We ran DFT-LDA on a CuInP2S6-type monolayer of CuBiP2S6 in its polar form (the polar form is taken with its dipole pointing up, doped by two symmetric gates, carriers at 300 K, atoms held fixed, steps are vacuum above minus below, each extrapolated to the plane midway between the outermost atoms) (remark: not checked against measurements) and found that its electrostatic potential step at p = 10×10¹³ cm⁻² is 281.2 mV, its electrostatic potential step at p = 3×10¹³ cm⁻² is 273.1 mV, its electrostatic potential step at p = 1×10¹³ cm⁻² is 269.4 mV, its ΔV (undoped) is 267.1 mV, its out-of-plane potential step at electron sheet concentration ns = 1×10¹³ cm⁻² is 271.2 mV and its out-of-plane potential step at electron sheet concentration ns = 3×10¹³ cm⁻² is 278.7 mV.